Computed values

Crystal	Space group	Theory	ΔEf [eV/atom]
Bi4AlGaCs4	No. 62	DFT-r2SCAN	-0.47
Sn2Mg7Sb2	No. 166	r2SCAN+rVV10	-0.36